Relaxed structures from a DFT study of these cases:
- an O vacancy with added 2 H near the interface of SiO2 on the polar faces of GaN
- an O vacancy near the interface of SiO2 on the polar faces of GaN

They can include metastable forms and reference structures, such as a clean host or a free molecule. Learned potentials proposed many of the starting structures, and made any amorphous part.

A periodic cell (Ga79H8N75O72Si33, charge +4), relaxed in r2SCAN:
267
Lattice="11.4786 0 0 -0.4415 11.4701 0 0.483 -0.349 25.1699" pbc="T T T"
N 2.302 8.847 0.425
N 8.463 7.197 0.512
N 4.6 11.115 0.582
N 9.386 4.178 0.705
N 6.254 4.885 0.734
N 3.228 5.735 0.701
N 0.122 6.478 0.711
N 5.418 8.018 0.667
N 1.889 0.461 0.85
N 10.711 9.566 0.83
N 7.733 10.354 0.844
N 10.321 1.184 0.917
N 7.207 1.928 0.896
N 1.014 3.466 0.852
N 4.117 2.727 0.958
Ga 8.017 5.429 1.25
Ga 1.887 7.062 1.237
Ga 10.258 7.734 1.23
Ga 4.077 9.35 1.182
Ga 3.727 0.886 1.313
Ga 11.127 4.739 1.344
Ga 5.004 6.208 1.342
Ga 7.202 8.548 1.304
Ga 1.034 10.088 1.299
Ga 6.762 0.114 1.353
Ga 8.986 2.43 1.43
Ga 2.77 4.001 1.413
Ga 0.569 1.704 1.497
Ga 5.887 3.192 1.505
Ga 9.459 10.89 1.495
N 1.907 7.053 3.234
N 10.259 7.782 3.237
N 4.1 9.323 3.199
N 6.761 0.128 3.335
N 3.688 0.898 3.318
N 11.155 4.731 3.32
N 8.067 5.501 3.251
N 4.998 6.262 3.295
N 7.199 8.541 3.271
N 1.03 10.075 3.277
N 0.587 1.684 3.444
N 8.966 2.441 3.41
N 5.88 3.201 3.429
N 2.775 3.985 3.361
N 9.427 10.856 3.444
Ga 1.929 0.379 3.927
Ga 9.383 4.256 3.936
Ga 3.229 5.783 3.909
Ga 0.133 6.533 3.869
Ga 8.516 7.265 3.907
Ga 5.419 8.055 3.882
Ga 2.363 8.818 3.894
Ga 10.756 9.537 3.916
Ga 7.634 10.318 3.937
Ga 4.551 11.082 3.918
Ga 10.296 1.179 4.016
Ga 7.192 1.907 3.977
Ga 4.096 2.688 3.963
Ga 1.012 3.492 3.97
Ga 6.324 5.008 3.954
N 1.917 0.386 5.917
N 7.184 1.929 5.938
N 4.098 2.705 5.933
N 1.015 3.483 5.935
N 9.383 4.265 5.913
N 6.323 5.015 5.924
N 3.249 5.782 5.871
N 0.144 6.534 5.866
N 8.522 7.283 5.893
N 5.437 8.058 5.873
N 2.368 8.836 5.876
N 10.767 9.557 5.899
N 7.64 10.328 5.926
N 4.56 11.094 5.905
N 10.302 1.173 6.075
Ga 6.759 0.144 6.523
Ga 3.683 0.906 6.504
Ga 0.658 1.696 6.492
Ga 8.916 2.503 6.49
Ga 5.87 3.235 6.524
Ga 2.789 4.02 6.501
Ga 11.156 4.759 6.497
Ga 5 6.286 6.535
Ga 1.925 7.047 6.467
Ga 10.285 7.786 6.504
Ga 7.192 8.538 6.523
Ga 4.13 9.314 6.531
Ga 1.042 10.077 6.529
Ga 9.417 10.779 6.475
Ga 8.065 5.528 6.576
N 1.95 7.054 8.413
N 6.773 0.168 8.499
N 3.664 0.922 8.474
N 8.946 2.47 8.501
N 5.881 3.24 8.498
N 2.764 4.037 8.453
N 11.143 4.747 8.461
N 5.019 6.29 8.524
N 10.277 7.815 8.486
N 7.214 8.554 8.507
N 4.152 9.32 8.534
N 1.041 10.093 8.534
N 9.446 10.816 8.549
Ga 10.292 1.178 8.578
N 0.626 1.685 8.621
N 8.065 5.518 8.575
Ga 4.078 2.747 9.013
Ga 0.184 6.549 8.971
Ga 7.181 1.96 9.119
Ga 1.024 3.549 9.086
Ga 9.401 4.24 9.142
Ga 3.248 5.796 9.139
Ga 2.367 8.793 9.106
Ga 7.632 10.338 9.076
Ga 4.554 11.14 9.065
Ga 1.967 0.371 9.164
Ga 6.287 5.003 9.21
Ga 8.53 7.305 9.179
Ga 5.486 8.037 9.18
Ga 10.791 9.539 9.155
N 4.011 2.782 10.907
N 0.248 6.564 10.85
N 7.677 10.386 11.024
N 7.174 1.972 11.095
N 0.954 3.539 11.099
N 9.39 4.202 11.115
N 3.265 5.803 11.075
N 2.394 8.817 11.072
N 4.532 11.168 11.052
N 8.535 7.322 11.195
N 1.968 0.411 11.268
N 6.245 4.981 11.251
N 5.527 8.084 11.26
N 10.812 9.521 11.262
Ga 0.643 1.735 11.429
Ga 4.15 9.359 11.44
Ga 9.424 10.752 11.538
Ga 6.761 0.173 11.628
Ga 11.139 4.894 11.575
Ga 3.788 1.071 11.702
Ga 5.732 3.153 11.675
Ga 2.782 4.052 11.749
Ga 8.031 5.501 11.749
Ga 10.379 7.618 11.656
Ga 1.93 7.02 11.772
N 10.333 1.14 11.943
Ga 8.83 2.534 11.878
Ga 4.939 6.298 11.947
Ga 7.291 8.662 11.916
Ga 1.143 10.032 11.9
H 10.432 1.103 12.965
O 10.709 6.061 13.069
O 4.853 2.016 13.156
H 2.698 3.916 13.27
H 1.736 6.946 13.283
O 6.564 -0.092 13.38
O 8.223 5.411 13.548
O 7.716 9.303 13.649
O 8.475 2.488 13.708
O 1.386 9.73 13.667
O 4.801 6.408 13.775
Si 9.642 5.675 14.224
Si 6.955 10.514 14.428
Si 4.93 2.345 14.754
O 6.067 3.55 14.813
O 10.149 4.33 15.02
O 3.152 8.072 15.009
Si 2.3 9.46 14.969
O 3.401 10.672 14.996
O 8.448 0.195 15.118
Si 8.61 1.779 15.09
Si 3.933 6.652 15.116
O 3.51 2.859 15.298
O 2.814 5.45 15.28
O 9.682 6.881 15.291
O 10.329 1.836 15.5
O 5.928 10.121 15.614
O 5.457 1.14 15.69
O 1.019 3.428 15.681
H 10.658 1.024 15.931
Si 2.555 3.999 15.921
Si 10.964 3.416 16.019
O 7.591 5.601 16.039
Si 4.628 11.035 15.992
Si 6.818 4.192 16.076
O 1.388 9.543 16.283
O 8.035 2.873 16.395
O 4.861 6.593 16.491
Si 8.599 6.86 16.481
O 8.126 8.392 16.698
O 10.375 9.898 16.888
O 5.79 4.276 17.303
O 10.375 3.363 17.524
O 2.675 4.05 17.494
Si 8.921 9.542 17.546
Si 0.396 9.582 17.535
O 4.201 10.811 17.514
O 7.933 10.813 17.719
Si 5.332 5.79 17.841
O 9.214 6.37 17.887
Si 8.861 3.033 18.051
O 0.443 8.163 18.322
O 0.814 10.814 18.512
O 6.662 6.361 18.612
O 8.633 1.643 18.747
O 8.211 4.231 18.856
Si 2.751 4.809 18.918
O 4.142 5.658 18.904
Si 7.923 0.179 19.049
Si 8.166 5.878 19.035
O 9.303 9.086 19.04
Si 4.808 -0.176 19.064
O 1.486 5.799 19.076
O 6.35 0.326 19.186
O 3.895 1.141 19.283
Si 0.985 7.263 19.574
O 2.785 3.61 19.963
O 3.991 10.027 20.008
Si 1.126 -0.189 20.081
O 2.279 7.992 20.198
O 1.567 1.347 20.333
Si 3.043 2.061 20.333
Si 9.383 9.994 20.4
O 8.078 10.958 20.375
O 8.658 6.401 20.456
O 10.62 11.022 20.478
O 11.247 7.03 20.637
Si 2.843 9.325 20.936
O 1.616 10.375 21.021
Si 9.791 7.233 21.31
O 9.453 8.812 21.471
O 3.918 2.175 21.676
O 5.35 0.037 22.299
O 3.231 8.899 22.451
Si 4.827 1.466 22.801
O 9.671 6.678 22.837
O 5.745 8.948 23.368
O 4.931 4.464 23.481
O 11.083 4.547 23.542
O 2.336 5.031 23.541
O 1.108 7.632 23.501
O 6.046 2.227 23.559
O 9.768 2.2 23.628
O 8.374 4.397 23.63
O 6.982 6.547 23.639
O 1.127 1.183 23.729
Ga 5.613 10.688 23.739
O 7.801 -0.267 23.796
O 4.281 6.905 23.787
O 8.348 8.612 23.83
Si 2.28 8.683 23.771
O 9.927 10.634 23.811
Ga 6.611 3.995 23.947
Ga 0.769 5.875 23.913
Si 8.534 7.023 23.943
O 1.645 10.188 23.865
O 3.711 1.007 23.954
Si 9.799 3.744 24.043
Ga 10.864 0.877 24.099
Si 3.786 5.374 24.066
Si 5.744 7.551 24.059
Si 8.461 10.151 24.237
Si 2.314 0.266 24.254
H 7.674 1.555 25.038
H 1.5 3.054 24.997
H 11.131 9.348 24.983
H 4.686 2.409 25.111

A periodic cell (Ga79H8N75O72Si33, charge +4), relaxed in r2SCAN:
267
Lattice="11.4786 0 0 -0.4415 11.4701 0 0.483 -0.349 25.1699" pbc="T T T"
N 2.322 8.83 0.434
N 8.481 7.183 0.514
N 4.617 11.105 0.594
N 9.408 4.167 0.706
N 6.273 4.871 0.744
N 3.246 5.722 0.717
N 0.141 6.464 0.725
N 5.434 8.004 0.677
N 10.733 9.55 0.829
N 7.746 10.345 0.848
N 1.912 0.448 0.851
N 10.34 1.173 0.907
N 7.224 1.914 0.893
N 1.035 3.456 0.853
N 4.138 2.714 0.969
Ga 1.905 7.049 1.248
Ga 10.276 7.721 1.235
Ga 4.096 9.339 1.188
Ga 3.745 0.873 1.324
Ga 8.04 5.415 1.252
Ga 7.222 8.537 1.303
Ga 1.054 10.077 1.303
Ga 6.781 0.103 1.363
Ga 9.004 2.416 1.423
Ga 2.789 3.986 1.425
Ga 11.146 4.724 1.354
Ga 5.024 6.194 1.35
Ga 0.587 1.692 1.488
Ga 5.91 3.175 1.51
Ga 9.479 10.878 1.483
N 10.281 7.767 3.247
N 4.121 9.309 3.215
N 6.785 0.113 3.345
N 3.708 0.881 3.33
N 11.177 4.713 3.332
N 8.093 5.482 3.259
N 5.018 6.246 3.309
N 1.927 7.037 3.25
N 7.223 8.526 3.276
N 1.05 10.061 3.287
N 0.611 1.67 3.426
N 8.985 2.425 3.394
N 5.905 3.179 3.438
N 2.796 3.968 3.375
N 9.448 10.838 3.423
Ga 1.942 0.372 3.935
Ga 9.403 4.226 3.945
Ga 3.248 5.766 3.916
Ga 0.151 6.515 3.873
Ga 8.537 7.247 3.908
Ga 5.447 8.041 3.883
Ga 2.381 8.805 3.899
Ga 10.768 9.531 3.92
Ga 7.667 10.305 3.943
Ga 4.577 11.071 3.922
Ga 10.319 1.16 4.006
Ga 7.227 1.89 3.991
Ga 4.121 2.669 3.966
Ga 1.03 3.464 3.979
Ga 6.35 4.987 3.95
N 1.931 0.38 5.927
N 4.128 2.683 5.942
N 1.034 3.453 5.943
N 9.406 4.226 5.925
N 6.348 4.99 5.923
N 3.267 5.761 5.891
N 0.165 6.517 5.884
N 8.543 7.259 5.901
N 5.468 8.041 5.886
N 2.388 8.816 5.9
N 10.775 9.551 5.905
N 7.678 10.313 5.933
N 4.589 11.082 5.918
N 10.327 1.153 5.988
N 7.224 1.907 5.957
Ga 6.799 0.12 6.529
Ga 3.699 0.887 6.502
Ga 0.626 1.664 6.54
Ga 8.987 2.437 6.532
Ga 5.905 3.208 6.52
Ga 2.805 3.983 6.492
Ga 11.177 4.729 6.488
Ga 5.032 6.261 6.515
Ga 1.942 7.025 6.47
Ga 10.302 7.782 6.496
Ga 7.231 8.532 6.527
Ga 4.16 9.303 6.514
Ga 1.046 10.072 6.511
Ga 9.45 10.816 6.524
Ga 8.094 5.493 6.565
N 6.816 0.13 8.525
N 3.7 0.894 8.49
N 8.988 2.427 8.506
N 5.902 3.22 8.503
N 2.793 4.001 8.46
N 11.171 4.724 8.467
N 5.048 6.259 8.516
N 1.968 7.031 8.463
N 10.297 7.795 8.489
N 7.247 8.537 8.529
N 4.184 9.308 8.538
N 1.046 10.084 8.535
N 9.474 10.812 8.533
N 0.645 1.672 8.581
N 8.085 5.486 8.572
Ga 0.168 6.518 8.948
Ga 4.111 2.716 9.022
Ga 2.391 8.821 9.027
Ga 1.974 0.375 9.126
Ga 10.311 1.153 9.053
Ga 7.215 1.94 9.097
Ga 1.046 3.513 9.079
Ga 9.42 4.201 9.125
Ga 3.297 5.742 9.084
Ga 5.512 8.008 9.146
Ga 7.701 10.316 9.116
Ga 4.6 11.126 9.066
Ga 6.316 4.975 9.207
Ga 8.555 7.263 9.168
Ga 10.781 9.531 9.159
N 4.045 2.753 10.927
N 0.232 6.535 10.878
N 10.35 1.152 11.046
N 7.185 1.942 11.082
N 1.004 3.532 11.124
N 9.416 4.17 11.1
N 3.293 5.764 11.093
N 2.419 8.833 11.061
N 7.75 10.338 11.119
N 4.589 11.14 11.094
N 8.558 7.245 11.178
N 5.526 8.031 11.202
N 1.997 0.391 11.304
N 6.241 4.962 11.284
Ga 1.964 7.03 11.316
N 10.818 9.479 11.264
Ga 0.634 1.71 11.372
Ga 4.198 9.333 11.409
Ga 6.842 0.141 11.601
Ga 11.145 4.837 11.62
Ga 9.525 10.843 11.628
Ga 3.807 1.039 11.697
Ga 8.968 2.396 11.707
Ga 5.776 3.116 11.683
Ga 10.363 7.602 11.704
Ga 2.801 3.993 11.77
Ga 8.06 5.427 11.762
Ga 7.301 8.566 11.834
Ga 1.114 10.029 11.86
Ga 4.959 6.298 11.955
O 10.718 6.019 13.102
O 4.939 1.936 13.189
H 2.848 3.928 13.295
H 10.455 -0.149 13.394
O 8.78 1.731 13.415
O 8.227 5.272 13.549
O 6.203 11.178 13.453
O 1.369 9.518 13.611
O 7.376 8.854 13.655
O 4.526 6.683 13.759
H 6.196 0.437 13.925
Si 9.647 5.504 14.253
Si 9.59 0.749 14.367
Si 7.009 10.121 14.541
Si 4.92 2.339 14.793
O 5.987 3.568 14.882
O 10.154 4.103 14.871
O 3.484 10.393 14.924
Si 2.15 9.499 14.988
O 8.272 11.031 15.012
Si 3.865 6.506 15.199
O 2.817 5.278 15.287
O 9.641 6.705 15.333
O 2.664 7.832 15.35
O 10.572 1.524 15.361
O 3.465 2.717 15.352
O 5.431 0.987 15.551
O 0.958 3.325 15.67
O 5.906 10.003 15.704
Si 10.859 3.062 15.89
Si 2.456 3.83 15.972
O 7.336 5.748 16.019
Si 4.604 10.929 16.012
H 2.088 7.573 16.095
Si 6.742 4.228 16.184
O 1.316 9.754 16.295
Si 8.489 6.845 16.459
O 4.719 6.676 16.563
O 8.114 8.428 16.617
O 7.853 3.171 16.666
O 10.33 9.883 16.855
O 5.571 4.345 17.299
O 10.291 3.189 17.404
O 2.596 4.001 17.533
Si 8.871 9.578 17.52
O 4.058 10.807 17.492
Si 0.303 9.648 17.566
O 7.864 10.826 17.699
Si 5.224 5.811 17.919
O 9.069 6.407 17.891
Si 8.768 3.074 18.028
O 0.492 8.156 18.197
O 0.718 10.818 18.593
O 6.561 6.319 18.698
O 8.514 1.69 18.788
Si 2.643 4.792 18.942
O 3.993 5.709 18.936
Si 7.854 0.23 19.014
O 8.321 4.257 19.04
O 9.304 9.154 19.019
Si 4.719 -0.162 19.054
O 6.261 0.295 19.12
O 1.373 5.787 19.061
Si 8.104 5.867 19.088
O 3.815 1.162 19.261
Si 0.921 7.276 19.528
O 2.706 3.616 20.012
O 3.886 10.047 19.993
Si 1.043 -0.18 20.165
O 2.22 7.987 20.159
O 7.978 10.974 20.345
O 1.543 1.332 20.429
Si 3.003 2.066 20.362
Si 9.299 10.049 20.398
O 8.565 6.504 20.476
O 11.163 7.132 20.569
O 10.531 11.081 20.552
Si 2.768 9.309 20.93
O 1.518 10.327 21.067
Si 9.724 7.3 21.297
O 9.364 8.871 21.475
O 3.944 2.175 21.66
O 5.348 0.028 22.306
O 3.214 8.854 22.419
Si 4.842 1.467 22.797
O 9.675 6.71 22.819
O 5.724 8.94 23.384
O 4.943 4.451 23.498
O 11.09 4.556 23.538
O 1.114 7.624 23.52
O 6.069 2.221 23.551
O 9.786 2.197 23.628
O 8.393 4.407 23.645
O 2.347 5.016 23.558
O 6.984 6.533 23.644
O 1.14 1.157 23.726
Ga 5.624 10.685 23.741
O 7.813 -0.279 23.792
O 4.286 6.894 23.8
Si 2.302 8.662 23.772
O 9.937 10.615 23.82
Ga 6.629 3.988 23.949
Ga 0.782 5.867 23.925
Si 8.541 7.007 23.942
O 8.328 8.596 23.854
O 1.697 10.177 23.87
O 3.721 1.026 23.954
Si 9.817 3.74 24.044
Ga 10.874 0.862 24.09
Si 3.797 5.361 24.081
Si 5.751 7.541 24.068
Si 8.469 10.137 24.24
Si 2.338 0.259 24.255
H 7.683 1.538 25.035
H 1.526 3.058 24.998
H 11.158 9.323 24.981
H 4.7 2.394 25.123

A periodic cell (Ga79H8N75O72Si33, charge +3, net moment 1 μB), relaxed in r2SCAN:
267
Lattice="11.4786 0 0 -0.4415 11.4701 0 0.483 -0.349 25.1699" pbc="T T T"
N 2.301 8.857 0.44
N 8.462 7.209 0.522
N 4.601 11.125 0.597
N 9.387 4.19 0.707
N 6.254 4.892 0.748
N 3.227 5.744 0.719
N 0.121 6.487 0.728
N 5.416 8.027 0.685
N 10.714 9.574 0.831
N 7.729 10.364 0.841
N 1.89 0.467 0.854
N 10.321 1.194 0.909
N 7.205 1.936 0.896
N 1.014 3.479 0.856
N 4.117 2.736 0.971
Ga 4.077 9.362 1.205
Ga 3.725 0.894 1.336
Ga 8.02 5.438 1.267
Ga 1.885 7.072 1.26
Ga 10.259 7.747 1.25
Ga 7.203 8.562 1.322
Ga 1.031 10.1 1.323
Ga 6.765 0.125 1.375
Ga 8.985 2.439 1.433
Ga 2.767 4.009 1.435
Ga 11.126 4.747 1.368
Ga 5.005 6.216 1.362
Ga 0.568 1.715 1.499
Ga 5.89 3.197 1.521
Ga 9.46 10.899 1.495
N 1.907 7.068 3.25
N 4.1 9.337 3.216
N 6.765 0.14 3.348
N 3.685 0.909 3.334
N 11.155 4.742 3.337
N 8.072 5.511 3.265
N 4.999 6.275 3.311
N 10.261 7.798 3.252
N 7.202 8.556 3.283
N 1.027 10.091 3.293
N 0.591 1.698 3.428
N 8.966 2.455 3.394
N 5.885 3.209 3.442
N 2.774 3.998 3.377
N 9.428 10.866 3.426
Ga 3.228 5.796 3.927
Ga 0.13 6.546 3.89
Ga 8.518 7.278 3.925
Ga 5.424 8.07 3.901
Ga 2.359 8.836 3.913
Ga 10.748 9.561 3.944
Ga 4.555 11.098 3.938
Ga 1.918 0.4 3.955
Ga 10.298 1.19 4.019
Ga 7.208 1.92 4.002
Ga 4.098 2.7 3.978
Ga 1.009 3.491 3.995
Ga 9.383 4.254 3.962
Ga 6.327 5.018 3.968
Ga 7.648 10.335 3.962
N 1.9 0.413 5.935
N 4.104 2.722 5.942
N 1.012 3.483 5.95
N 9.384 4.259 5.936
N 6.325 5.029 5.933
N 3.248 5.798 5.886
N 0.143 6.555 5.883
N 8.523 7.297 5.906
N 5.444 8.076 5.889
N 2.366 8.855 5.892
N 10.756 9.589 5.919
N 7.658 10.347 5.935
N 4.562 11.112 5.92
N 10.302 1.189 5.985
N 7.205 1.942 5.956
Ga 6.774 0.154 6.538
Ga 3.671 0.925 6.507
Ga 5.885 3.24 6.529
Ga 2.781 4.027 6.509
Ga 11.16 4.769 6.503
Ga 5.004 6.302 6.545
Ga 1.925 7.067 6.483
Ga 10.282 7.819 6.521
Ga 7.204 8.569 6.543
Ga 4.13 9.331 6.543
Ga 1.032 10.101 6.546
Ga 9.429 10.858 6.549
Ga 0.594 1.696 6.569
Ga 8.967 2.466 6.554
Ga 8.073 5.533 6.578
N 1.955 7.082 8.433
N 6.784 0.17 8.507
N 3.665 0.945 8.474
N 8.966 2.461 8.525
N 5.883 3.254 8.502
N 2.767 4.058 8.46
N 11.157 4.77 8.466
N 5.021 6.307 8.533
N 10.276 7.841 8.505
N 7.22 8.58 8.528
N 4.15 9.334 8.546
N 9.448 10.867 8.534
N 0.601 1.703 8.601
N 8.066 5.535 8.582
N 1.038 10.116 8.56
Ga 4.08 2.766 9.013
Ga 0.184 6.572 8.972
Ga 1.949 0.42 9.137
Ga 10.271 1.183 9.134
Ga 7.189 1.964 9.112
Ga 1.027 3.546 9.087
Ga 9.408 4.243 9.111
Ga 3.249 5.814 9.144
Ga 2.366 8.825 9.121
Ga 7.676 10.364 9.14
Ga 4.562 11.162 9.054
Ga 6.287 5.013 9.199
Ga 8.527 7.324 9.174
Ga 5.492 8.057 9.188
Ga 10.751 9.596 9.179
N 4.02 2.805 10.908
N 0.255 6.586 10.857
N 4.526 11.198 11.02
N 7.166 1.967 11.093
N 0.984 3.563 11.113
N 9.402 4.229 11.088
N 3.271 5.827 11.083
N 2.411 8.854 11.13
N 7.71 10.392 11.073
N 10.285 1.208 11.166
N 8.534 7.319 11.232
N 10.802 9.547 11.241
N 1.965 0.454 11.315
N 6.259 4.989 11.268
N 5.526 8.088 11.261
Ga 0.584 1.756 11.432
Ga 4.187 9.399 11.445
Ga 11.155 4.902 11.548
Ga 6.771 0.157 11.63
Ga 10.384 7.681 11.592
Ga 3.791 1.09 11.688
Ga 8.915 2.459 11.722
Ga 5.749 3.145 11.661
Ga 8.06 5.498 11.653
Ga 2.788 4.066 11.754
Ga 1.933 7.033 11.773
Ga 1.099 10.079 11.764
Ga 4.945 6.313 11.941
Ga 7.29 8.699 11.925
Ga 9.441 10.861 11.9
O 4.883 2.013 13.15
O 10.733 6.048 13.074
H 2.755 3.95 13.277
H 1.739 6.975 13.289
O 5.942 11.192 13.335
O 8.514 2.554 13.617
O 8.351 5.136 13.555
H 8.264 4.137 13.669
O 7.576 9.172 13.72
O 4.819 6.361 13.786
O 1.261 9.664 13.786
H 0.377 9.74 14.183
Si 9.781 5.655 14.287
Si 6.879 10.465 14.408
Si 4.944 2.342 14.742
O 6.1 3.524 14.829
O 8.349 0.206 14.973
Si 8.799 1.729 14.965
O 3.183 8.017 15.021
O 3.369 10.626 14.987
Si 3.955 6.568 15.127
Si 2.359 9.379 15.102
O 10.247 4.425 15.179
O 9.528 6.95 15.186
O 3.535 2.868 15.284
O 2.789 5.426 15.279
O 10.349 1.841 15.392
O 5.406 1.122 15.69
O 1.04 3.354 15.655
O 5.899 10.12 15.661
Si 2.531 3.959 15.91
Si 10.974 3.231 15.99
O 7.535 5.567 16.002
Si 4.604 11.031 15.999
Si 6.846 4.105 16.133
O 1.377 9.449 16.335
O 8.068 2.871 16.387
Si 8.508 6.845 16.442
O 4.854 6.519 16.513
O 8.028 8.363 16.714
O 10.366 9.706 16.833
O 5.798 4.202 17.341
O 10.432 3.241 17.53
O 2.681 4.032 17.482
Si 8.896 9.493 17.516
O 4.101 10.778 17.497
Si 0.343 9.497 17.578
O 7.966 10.804 17.671
O 9.201 6.357 17.814
Si 5.339 5.715 17.865
Si 8.901 2.972 17.998
O 0.45 8.092 18.366
O 0.734 10.754 18.52
O 6.676 6.299 18.611
O 8.581 1.625 18.755
O 8.271 4.195 18.806
Si 2.748 4.756 18.919
O 4.148 5.597 18.929
Si 4.779 -0.224 19.048
Si 7.913 0.15 19.001
Si 8.201 5.826 18.993
O 9.303 9.072 19.017
O 6.329 0.241 19.108
O 1.487 5.743 19.108
O 3.889 1.101 19.291
Si 0.999 7.201 19.62
O 2.758 3.548 19.952
O 3.967 9.99 20.006
Si 1.084 -0.242 20.095
O 2.306 7.922 20.224
Si 3.03 2.011 20.341
O 8.036 10.914 20.337
O 1.563 1.28 20.351
O 8.698 6.356 20.412
Si 9.348 9.966 20.387
O 10.58 10.997 20.509
O 11.265 6.997 20.688
Si 2.833 9.278 20.946
O 1.572 10.29 21.004
Si 9.785 7.199 21.308
O 9.419 8.774 21.446
O 3.91 2.154 21.676
O 5.344 0.029 22.312
O 3.23 8.887 22.464
Si 4.827 1.462 22.808
O 9.643 6.664 22.837
O 5.742 8.953 23.387
O 4.925 4.465 23.502
O 11.079 4.566 23.543
O 1.105 7.641 23.52
O 6.047 2.23 23.552
O 9.782 2.214 23.622
O 8.368 4.393 23.636
O 2.335 5.04 23.556
O 1.132 1.184 23.725
O 6.977 6.556 23.657
O 7.801 -0.261 23.786
O 4.281 6.909 23.804
O 8.355 8.622 23.827
Si 2.28 8.688 23.792
O 9.924 10.643 23.804
Ga 5.612 10.694 23.762
Ga 0.768 5.883 23.937
O 1.657 10.198 23.862
O 3.713 1.019 23.966
Si 9.8 3.754 24.049
Ga 6.607 3.995 23.965
Si 8.528 7.034 23.956
Ga 10.867 0.884 24.101
Si 3.784 5.38 24.088
Si 5.74 7.559 24.082
Si 8.46 10.161 24.238
Si 2.318 0.273 24.264
H 7.664 1.558 25.039
H 1.504 3.08 25.001
H 11.142 9.348 24.984
H 4.678 2.416 25.125
